Relaxed structures from a DFT study of a free-standing (0001) film of 7 cation layers cut from α (corundum, R-3c) Al2O3; indexed on a 4.8 × 4.8 × 13.0 Å cell, 2×2 cell, bare, doped with 1 La for Al per 78 Å² cell

They can include metastable forms, forms that only their symmetry keeps from distorting, and reference structures, such as a clean host or a free molecule. Many lattices were held, and may come from another functional. Learned potentials proposed many of the starting structures, and made any amorphous part.

A film (55 Al, 1 La and 84 O atoms), relaxed in r2SCAN+rVV10:
140
Lattice="9.4992 0 0 4.7496 8.2266 0 0 0 28.4" pbc="T T F"
Al 7.112 4.106 7.016
Al 11.862 4.106 7.017
Al 9.487 8.219 7.017
Al 14.237 8.219 7.017
O 1.669 0.033 7.162
O 6.418 0.033 7.162
O 3.863 1.428 7.162
O 8.612 1.428 7.162
O 1.557 2.631 7.162
O 6.307 2.631 7.162
O 4.043 4.146 7.162
O 8.793 4.146 7.162
O 6.238 5.542 7.162
O 10.987 5.542 7.162
O 3.932 6.744 7.162
O 8.682 6.744 7.162
Al 4.738 2.735 8.038
Al 9.487 2.735 8.038
Al 7.112 6.848 8.038
Al 11.862 6.848 8.039
Al 2.363 1.364 8.302
Al 7.113 1.364 8.302
Al 4.738 5.477 8.302
Al 9.487 5.477 8.302
O 5.475 1.454 9.308
O 10.225 1.454 9.308
O 3.261 2.737 9.308
O 8.01 2.737 9.308
O 5.479 4.014 9.308
O 10.229 4.014 9.308
O 7.85 5.568 9.308
O 12.6 5.568 9.309
O 5.635 6.85 9.308
O 10.385 6.851 9.309
O 7.854 8.127 9.308
O 12.603 8.127 9.309
Al 7.113 4.106 10.19
Al 11.862 4.106 10.19
Al 9.488 8.22 10.19
Al 14.238 8.219 10.19
Al 4.739 2.736 10.633
Al 9.488 2.735 10.633
Al 7.114 6.848 10.633
Al 11.863 6.849 10.634
O 4.017 1.257 11.486
O 8.765 1.257 11.487
O 6.381 2.848 11.486
O 11.13 2.849 11.486
O 3.82 4.102 11.487
O 8.57 4.101 11.486
O 6.39 5.371 11.486
O 11.14 5.371 11.488
O 8.756 6.962 11.487
O 13.505 6.962 11.488
O 6.195 8.214 11.486
O 10.945 8.214 11.488
Al 2.364 1.365 12.317
Al 7.114 1.364 12.321
Al 4.738 5.478 12.321
Al 9.49 5.478 12.321
Al 7.114 4.107 12.812
Al 11.865 4.11 12.815
Al 9.491 8.219 12.815
Al 14.236 8.22 12.815
O 3.09 0.107 13.644
O 0.912 1.365 13.644
O 5.661 1.365 13.647
O 3.091 2.623 13.644
O 7.84 2.624 13.645
O 5.467 4.22 13.645
O 10.215 4.22 13.647
O 8.036 5.477 13.645
O 5.466 6.737 13.646
O 7.841 0.105 13.651
O 3.285 5.479 13.651
O 10.217 6.737 13.651
Al 4.739 2.736 14.47
Al 9.488 2.736 14.47
Al 7.114 6.849 14.47
Al 11.863 6.849 14.502
Al 2.364 1.365 14.97
Al 7.114 1.362 14.974
Al 4.736 5.479 14.974
Al 9.491 5.48 14.974
O 4.014 1.466 15.804
O 8.771 1.478 15.799
O 6.2 2.743 15.807
O 10.951 2.743 15.805
O 4.009 3.987 15.799
O 8.753 3.997 15.807
O 6.39 5.582 15.806
O 11.137 5.588 15.812
O 8.563 6.857 15.799
O 13.32 6.851 15.812
O 6.376 8.112 15.805
O 11.135 8.11 15.812
Al 7.114 4.108 16.664
Al 11.869 4.115 16.657
Al 9.493 8.212 16.657
Al 14.229 8.221 16.657
Al 4.741 2.733 17.083
Al 9.492 2.739 17.083
Al 7.111 6.852 17.083
Al 11.863 6.849 17.162
O 8.029 0.009 17.969
O 5.47 1.283 17.976
O 10.218 1.297 18.002
O 3.129 2.825 18.002
O 7.87 2.827 17.998
O 5.627 4.094 17.998
O 10.383 4.096 17.976
O 3.108 5.364 17.969
O 7.846 5.403 17.998
O 5.491 6.944 17.976
O 10.205 6.949 17.969
O 7.997 8.201 18.002
Al 7.11 1.341 18.994
Al 2.365 1.366 19.001
Al 4.721 5.494 18.994
Al 9.512 5.488 18.994
Al 11.865 4.13 19.25
Al 9.508 8.209 19.25
Al 14.219 8.211 19.249
Al 7.114 4.107 19.264
O 1.552 0.104 20.124
O 6.296 0.133 20.117
O 3.863 1.292 20.124
O 1.679 2.7 20.124
Al 4.731 2.74 20.136
O 6.419 2.699 20.128
Al 9.49 2.727 20.133
O 8.682 4.21 20.128
O 6.241 5.413 20.128
O 10.966 5.387 20.117
O 4.082 6.804 20.117
Al 7.12 6.855 20.132
O 8.606 1.28 20.17
O 3.92 4.229 20.17
O 8.816 6.813 20.169
La 11.865 6.85 21.384

A film (55 Al, 1 La and 84 O atoms), relaxed in r2SCAN+rVV10:
140
Lattice="9.4992 0 0 4.7496 8.2266 0 0 0 28.9" pbc="T T F"
Al 2.371 4.106 6.987
Al 7.122 4.106 6.984
Al 4.747 8.219 6.988
Al 9.497 8.22 6.985
O 1.678 0.033 7.129
O 6.428 0.032 7.13
O 3.872 1.428 7.128
O 8.622 1.428 7.129
O 1.566 2.63 7.13
O 6.317 2.63 7.128
O 4.052 4.146 7.129
O 8.803 4.145 7.129
O 6.247 5.541 7.128
O 10.996 5.542 7.13
O 3.941 6.743 7.13
O 8.692 6.744 7.128
Al 4.747 2.735 8.003
Al 9.496 2.734 8.006
Al 7.122 6.847 8.003
Al 11.871 6.848 8.006
Al 2.372 1.363 8.27
Al 7.122 1.363 8.269
Al 4.747 5.477 8.269
Al 9.497 5.477 8.269
O 5.483 1.453 9.273
O 10.233 1.453 9.277
O 3.269 2.736 9.275
O 8.019 2.735 9.275
O 5.487 4.012 9.274
O 10.238 4.012 9.275
O 7.859 5.567 9.273
O 12.608 5.566 9.277
O 10.394 6.849 9.276
O 5.644 6.85 9.275
O 7.862 8.125 9.275
O 12.612 8.126 9.276
Al 2.371 4.104 10.16
Al 7.122 4.105 10.154
Al 4.747 8.217 10.16
Al 9.497 8.219 10.157
Al 4.745 2.732 10.597
Al 9.497 2.732 10.602
Al 7.122 6.848 10.598
Al 11.871 6.846 10.602
O 6.388 2.845 11.45
O 6.399 5.37 11.448
O 4.023 1.255 11.452
O 8.773 1.254 11.457
O 11.137 2.847 11.456
O 3.827 4.098 11.455
O 8.579 4.098 11.451
O 11.148 5.367 11.457
O 8.765 6.958 11.454
O 13.512 6.961 11.455
O 6.202 8.212 11.456
O 10.953 8.213 11.453
Al 2.37 1.363 12.291
Al 7.122 1.364 12.287
Al 4.747 5.476 12.281
Al 9.497 5.472 12.288
Al 7.125 4.1 12.774
Al 11.868 4.106 12.786
Al 9.499 8.213 12.777
Al 14.242 8.225 12.788
O 3.102 0.106 13.605
O 7.839 0.1 13.617
O 0.919 1.364 13.622
O 5.665 1.359 13.608
O 3.097 2.618 13.612
O 7.843 2.625 13.612
O 5.477 4.223 13.599
O 10.223 4.211 13.625
O 3.295 5.484 13.617
O 8.045 5.468 13.604
O 5.475 6.732 13.609
O 10.227 6.731 13.615
Al 4.748 2.738 14.4
Al 7.131 6.846 14.401
Al 9.486 2.729 14.484
Al 11.868 6.848 14.456
Al 7.112 1.358 14.942
Al 4.752 5.495 14.938
Al 9.508 5.46 14.942
Al 2.365 1.357 14.96
O 8.752 1.483 15.745
O 4.01 3.997 15.728
O 8.585 6.84 15.741
O 4.014 1.444 15.792
O 6.189 2.736 15.763
O 10.965 2.736 15.796
O 8.781 4.002 15.807
O 6.401 5.555 15.783
O 11.159 5.584 15.783
O 13.35 6.877 15.795
O 6.384 8.083 15.756
O 11.114 8.118 15.803
Al 2.392 4.099 16.611
Al 9.492 0.06 16.656
Al 7.135 4.07 16.666
Al 9.459 8.174 16.693
Al 4.725 2.745 16.962
Al 7.137 6.833 16.956
Al 11.883 6.882 17.074
Al 9.515 2.71 17.162
O 10.125 1.231 17.915
O 7.84 2.846 17.941
O 3.247 2.94 18.004
O 5.606 4.064 17.98
O 10.454 4.061 18.031
O 7.869 5.401 17.995
O 12.649 5.468 17.951
O 10.286 6.927 17.995
O 8.04 8.013 18.01
O 12.734 8.22 17.988
O 5.382 1.351 18.06
O 5.634 6.942 18.071
Al 7.147 1.386 19.019
Al 9.518 5.468 19.049
Al 2.46 4.199 19.104
Al 4.778 5.511 19.074
Al 4.691 0.013 19.294
Al 0.078 0.127 19.261
Al 7.141 4.096 19.288
Al 4.7 2.733 19.515
Al 7.123 6.916 19.474
O 6.308 5.465 20.05
O 6.306 0.096 20.112
O 8.635 1.363 20.144
O 6.375 2.7 20.057
O 3.919 4.179 20.104
O 8.73 4.175 20.13
O 11.038 5.365 20.118
O 8.754 6.82 20.136
O 4.069 6.874 20.089
Al 11.883 6.854 20.092
O 1.541 0.002 20.324
O 3.982 1.358 20.318
Al 9.306 2.756 20.839
La 2.588 0.982 21.916
O 10.613 2.563 21.89

A film (55 Al, 1 La and 84 O atoms), relaxed in r2SCAN+rVV10:
140
Lattice="9.4992 0 0 4.7496 8.2266 0 0 0 27.6" pbc="T T F"
Al 0.004 0.003 7.008
Al 4.753 0.003 7.012
Al 2.379 4.117 7.012
Al 7.129 4.116 7.012
O 1.684 0.043 7.154
O 6.433 0.043 7.155
O 3.878 1.439 7.156
O 8.628 1.439 7.154
O 1.573 2.642 7.155
O 6.322 2.641 7.156
O 4.059 4.156 7.156
O 8.809 4.157 7.155
O 6.253 5.551 7.155
O 11.003 5.552 7.155
O 3.948 6.755 7.154
O 8.697 6.754 7.156
Al 4.753 2.746 8.032
Al 9.503 2.745 8.03
Al 7.128 6.859 8.03
Al 11.878 6.859 8.03
Al 2.378 1.374 8.293
Al 7.128 1.374 8.293
Al 4.753 5.487 8.293
Al 9.503 5.488 8.295
O 5.49 1.464 9.301
O 10.24 1.465 9.298
O 3.275 2.747 9.301
O 8.025 2.748 9.299
O 5.494 4.024 9.301
O 10.243 4.024 9.301
O 7.864 5.577 9.301
O 12.613 5.577 9.299
O 5.65 6.86 9.298
O 10.399 6.861 9.301
O 7.869 8.136 9.299
O 12.617 8.137 9.298
Al 0.003 0.003 10.177
Al 4.752 0.002 10.183
Al 2.378 4.117 10.183
Al 7.128 4.115 10.183
Al 4.752 2.745 10.626
Al 9.502 2.747 10.624
Al 7.129 6.856 10.624
Al 11.875 6.857 10.624
O 4.028 1.265 11.478
O 8.778 1.267 11.472
O 6.395 2.857 11.478
O 11.144 2.858 11.48
O 3.833 4.111 11.479
O 8.584 4.11 11.481
O 6.404 5.378 11.479
O 11.153 5.38 11.481
O 8.768 6.97 11.481
O 13.517 6.97 11.473
O 6.209 8.222 11.472
O 10.957 8.223 11.48
Al 2.376 1.371 12.307
Al 7.129 1.373 12.307
Al 4.751 5.488 12.307
Al 9.502 5.487 12.319
Al 0.002 0.002 12.796
Al 4.753 0.003 12.808
Al 2.377 4.114 12.808
Al 7.125 4.116 12.808
O 3.105 0.11 13.641
O 7.857 0.117 13.627
O 0.924 1.367 13.627
O 5.672 1.381 13.637
O 3.11 2.628 13.637
O 7.856 2.634 13.641
O 5.472 4.223 13.637
O 10.23 4.23 13.643
O 3.294 5.487 13.641
O 8.049 5.483 13.643
O 5.473 6.747 13.627
O 10.224 6.745 13.643
Al 4.751 2.744 14.479
Al 9.512 2.742 14.47
Al 7.119 6.847 14.47
Al 11.871 6.868 14.47
Al 2.384 1.362 14.952
Al 7.131 1.384 14.952
Al 4.738 5.484 14.953
Al 9.501 5.485 14.982
O 4.026 1.478 15.818
O 8.775 1.484 15.797
O 6.209 2.748 15.818
O 10.968 2.727 15.763
O 4.017 4.004 15.818
O 8.769 3.994 15.814
O 6.378 5.594 15.763
O 11.158 5.598 15.814
O 8.574 6.865 15.814
O 13.329 6.858 15.797
O 6.397 8.114 15.797
O 11.156 8.136 15.763
Al 0.001 0.001 16.619
Al 4.776 0.012 16.651
Al 2.373 4.087 16.651
Al 7.103 4.13 16.651
Al 4.75 2.743 17.121
Al 9.509 2.726 17.098
Al 7.106 6.857 17.098
Al 11.885 6.872 17.098
O 10.534 3.988 17.908
O 7.687 5.339 17.908
O 10.28 7.128 17.908
O 8.036 0.011 17.956
O 0.742 1.263 17.956
O 5.477 1.32 18.021
O 3.155 2.824 18.021
O 5.619 4.083 18.021
O 5.473 6.954 17.956
O 7.901 2.838 18.062
O 12.592 5.424 18.062
O 8.007 8.193 18.062
Al 7.117 1.319 18.977
Al 2.334 1.405 18.978
Al 4.8 5.504 18.977
Al 0.001 0 19.179
Al 4.698 0.11 19.321
Al 7.056 4.014 19.321
Al 2.496 4.104 19.321
La 9.5 5.485 19.298
O 6.314 0.001 20.124
O 1.594 2.759 20.124
O 6.343 5.467 20.124
O 1.492 0.209 20.15
O 8.573 1.187 20.15
O 3.795 1.397 20.16
O 6.393 2.588 20.16
O 4.063 4.243 20.16
O 4.185 6.831 20.15
Al 4.75 2.743 20.351
Al 9.45 2.574 20.505
Al 12.045 6.897 20.505
Al 7.004 6.983 20.505
O 8.458 3.932 20.592
O 11.365 5.358 20.591
O 8.676 7.163 20.592

A film (55 Al, 1 La and 84 O atoms), relaxed in r2SCAN+rVV10:
140
Lattice="9.4992 0 0 4.7496 8.2266 0 0 0 27.3" pbc="T T F"
Al 0.006 0.007 6.98
Al 2.377 4.114 7.033
Al 7.12 4.114 6.98
Al 9.506 8.222 6.98
O 1.687 0.041 7.124
O 6.438 0.042 7.119
O 3.881 1.43 7.137
O 8.624 1.44 7.119
O 1.573 2.635 7.134
O 6.32 2.634 7.119
O 4.061 4.157 7.134
O 8.801 4.154 7.137
O 6.251 5.552 7.124
O 10.998 5.551 7.134
O 8.696 6.75 7.124
O 3.95 6.758 7.137
Al 4.755 2.743 8.002
Al 9.5 2.741 8.002
Al 7.127 6.856 7.991
Al 11.876 6.859 8.002
Al 2.378 1.374 8.272
Al 7.127 1.372 8.259
Al 4.751 5.485 8.272
Al 9.503 5.484 8.272
O 10.223 1.439 9.256
O 5.499 1.468 9.28
O 8.024 2.734 9.28
O 3.284 2.751 9.277
O 5.521 4.019 9.256
O 10.244 4.011 9.277
O 7.868 5.579 9.278
O 12.604 5.58 9.277
O 5.651 6.854 9.278
O 10.387 6.884 9.256
O 7.863 8.136 9.278
O 12.608 8.141 9.28
Al 4.755 0.011 10.15
Al 2.377 4.114 10.224
Al 7.135 4.107 10.15
Al 14.242 8.224 10.151
Al 9.51 2.729 10.589
Al 4.761 2.757 10.589
Al 7.127 6.857 10.576
Al 11.861 6.857 10.589
O 4.057 1.246 11.447
O 1.653 2.756 11.393
O 8.554 4.094 11.447
O 3.916 4.166 11.393
O 11.063 5.42 11.393
O 13.521 7.002 11.447
O 8.779 1.275 11.485
O 6.385 2.851 11.485
O 6.421 5.384 11.453
O 8.756 6.981 11.453
O 6.205 8.204 11.453
O 10.967 8.216 11.485
Al 2.41 1.302 12.247
Al 4.797 5.548 12.247
Al 9.425 5.492 12.247
Al 7.127 1.372 12.306
Al 0.019 0.021 12.793
Al 7.102 4.118 12.793
Al 9.511 8.204 12.793
La 2.378 4.114 13.319
O 3.122 0.003 13.637
O 0.956 1.407 13.646
O 5.432 4.236 13.646
O 7.944 5.524 13.637
O 10.243 6.699 13.646
O 5.565 6.814 13.637
O 7.892 0.181 13.68
O 5.713 1.304 13.68
O 3.348 2.253 13.68
O 7.776 2.63 13.68
O 9.78 4.205 13.68
O 3.504 5.885 13.68
Al 4.859 2.689 14.515
Al 9.402 2.678 14.515
Al 7.127 6.856 14.483
Al 11.87 6.976 14.515
Al 2.432 1.295 14.974
Al 7.127 1.372 14.979
Al 9.408 5.476 14.974
Al 4.791 5.571 14.974
O 10.986 2.773 15.742
O 3.985 4.013 15.742
O 11.161 5.557 15.742
O 8.772 1.487 15.848
O 6.205 2.739 15.848
O 11.153 8.117 15.848
O 4.052 1.447 15.897
O 8.73 3.997 15.897
O 6.398 5.598 15.851
O 8.582 6.854 15.851
O 13.349 6.898 15.897
O 6.402 8.117 15.851
Al 0.019 0.022 16.712
Al 2.378 4.114 16.684
Al 7.101 4.118 16.711
Al 9.512 8.203 16.712
Al 4.743 2.714 17.135
Al 9.481 2.766 17.136
Al 7.127 6.856 17.13
Al 11.907 6.863 17.136
O 8.026 0.009 18.044
O 5.498 1.275 18.044
O 10.24 1.3 18.006
O 3.111 2.838 17.997
O 7.858 2.832 18.044
O 5.633 4.103 18.006
O 10.406 4.117 17.997
O 3.116 5.387 17.997
O 7.852 5.4 18.038
O 10.259 6.939 18.006
O 5.504 6.957 18.038
O 8.026 8.212 18.038
Al 2.377 1.372 19.019
Al 7.128 1.372 19.046
Al 4.754 5.484 19.019
Al 9.503 5.487 19.019
Al 4.756 0.005 19.301
Al 9.498 0.002 19.302
Al 2.378 4.114 19.273
Al 7.129 4.11 19.301
O 3.943 4.217 20.15
O 11.005 5.419 20.15
O 1.571 0.112 20.164
O 6.32 0.102 20.185
O 3.873 1.314 20.166
O 8.631 1.307 20.185
O 1.684 2.707 20.15
O 6.432 2.706 20.185
O 8.705 4.219 20.165
O 6.248 5.416 20.164
O 4.055 6.809 20.166
O 8.814 6.814 20.164
Al 4.751 2.746 20.32
Al 9.506 2.743 20.32
Al 7.127 6.856 20.261
Al 11.876 6.854 20.319
